DFT results

La3Pt4Al4 in Immm by r2SCAN => average Bader volume per La atom 20.5 Å³, average Bader volume per Pt atom 32.2 Å³, average Bader volume per Al atom 8.8 Å³
tetragonal MoHfRb₂N₄ in No. 82 by r2SCAN => average Bader volume per Rb atom 26.2 Å³, average Bader volume per Hf atom 13.3 Å³, average Bader volume per Mo atom 12.0 Å³, average Bader volume per N atom 19.8 Å³
defect chalcopyrite HgGa2S4 in I-4 by r2SCAN => average Bader volume per Hg atom 24.1 Å³, average Bader volume per Ga atom 12.6 Å³, average Bader volume per S atom 27.7 Å³
SrRhSi in P4/nmm by r²SCAN+rVV10 => average Bader volume per Sr atom 25.6 Å³, average Bader volume per Rh atom 20.0 Å³, average Bader volume per Si atom 27.2 Å³
cubic AlPtFeMn in No. 216 by r2SCAN => average Bader volume per Mn atom 10.5 Å³, average Bader volume per Fe atom 13.7 Å³, average Bader volume per Pt atom 24.3 Å³, average Bader volume per Al atom 6.1 Å³
orthorhombic GaBa₆Ge₂ in No. 71 by r2SCAN => average Bader volume per Ba atom 37.5 Å³, average Bader volume per Ga atom 59.5 Å³, average Bader volume per Ge atom 42.8 Å³
cubic SnPtPdY in No. 216 by r2SCAN => average Bader volume per Y atom 13.6 Å³, average Bader volume per Pd atom 19.9 Å³, average Bader volume per Pt atom 24.0 Å³, average Bader volume per Sn atom 19.7 Å³
cubic PaScRa₂O₆ in No. 225 by r2SCAN => average Bader volume per Ra atom 25.9 Å³, average Bader volume per Sc atom 8.5 Å³, average Bader volume per Pa atom 15.1 Å³, average Bader volume per O atom 14.3 Å³
orthorhombic CuIr₃Hf₄ in No. 25 by r2SCAN => average Bader volume per Hf atom 13.3 Å³, average Bader volume per Ir atom 23.5 Å³, average Bader volume per Cu atom 17.6 Å³
tetragonal AlMgSr₂ in No. 123 by r2SCAN => average Bader volume per Sr atom 23.3 Å³, average Bader volume per Mg atom 43.1 Å³, average Bader volume per Al atom 44.9 Å³
orthorhombic CrKF₄ in No. 63 by r²SCAN+U => average Bader volume per K atom 19.2 Å³, average Bader volume per Cr atom 7.5 Å³, average Bader volume per F atom 14.9 Å³
Ag3Ga4 in P-1 by r2SCAN => average Bader volume per Ag atom 18.4 Å³, average Bader volume per Ga atom 16.8 Å³
orthorhombic CeLaBr₆ in No. 38 by r²SCAN+rVV10 => average Bader volume per La atom 20.9 Å³, average Bader volume per Ce atom 20.3 Å³, average Bader volume per Br atom 33.7 Å³
Ni3Ti-type Pd₃Hf by r2SCAN => average Bader volume per Hf atom 12.4 Å³, average Bader volume per Pd atom 16.9 Å³
monoclinic AuMoV in No. 12 by r2SCAN => average Bader volume per V atom 11.9 Å³, average Bader volume per Mo atom 16.7 Å³, average Bader volume per Au atom 18.6 Å³
triclinic Cs₃B₃Se₁₀ in No. 2 by r²SCAN+rVV10 => average Bader volume per Cs atom 37.8 Å³, average Bader volume per B atom 6.4 Å³, average Bader volume per Se atom 32.2 Å³
TaRuOsAl in F-43m by r2SCAN => average Bader volume per Ta atom 12.0 Å³, average Bader volume per Ru atom 18.7 Å³, average Bader volume per Os atom 22.8 Å³, average Bader volume per Al atom 5.1 Å³
rhombohedral potassium ytterbium diselenide (KYbSe₂) in No. 166 by r²SCAN+rVV10 => average Bader volume per K atom 21.2 Å³, average Bader volume per Yb atom 15.4 Å³, average Bader volume per Se atom 37.8 Å³
monoclinic C₂₉H₂₀CoN₂O₃P in No. 5 by r²SCAN+rVV10 => average Bader volume per N atom 20.6 Å³, average Bader volume per H atom 6.5 Å³, average Bader volume per Co atom 10.0 Å³, average Bader volume per C atom 11.7 Å³, average Bader volume per P atom 6.2 Å³, average Bader volume per O atom 21.1 Å³
CsNa3Pb4Br12 in Im-3 by r²SCAN+rVV10 => average Bader volume per Cs atom 40.8 Å³, average Bader volume per Na atom 11.0 Å³, average Bader volume per Pb atom 24.8 Å³, average Bader volume per Br atom 42.9 Å³
tetragonal PtLaBa₂ in No. 129 by r2SCAN => average Bader volume per Ba atom 59.6 Å³, average Bader volume per La atom 26.7 Å³, average Bader volume per Pt atom 36.8 Å³
orthorhombic SnMnBa₂Se₅ in No. 36 by r²SCAN+rVV10 => average Bader volume per Ba atom 26.8 Å³, average Bader volume per Mn atom 13.9 Å³, average Bader volume per Sn atom 20.7 Å³, average Bader volume per Se atom 33.9 Å³
NaYTiO4 in Pbcm by r2SCAN => average Bader volume per Na atom 9.0 Å³, average Bader volume per Y atom 12.3 Å³, average Bader volume per Ti atom 7.0 Å³, average Bader volume per O atom 14.7 Å³
ZrCo4Pt in F-43m by r2SCAN => average Bader volume per Zr atom 12.4 Å³, average Bader volume per Co atom 11.6 Å³, average Bader volume per Pt atom 19.7 Å³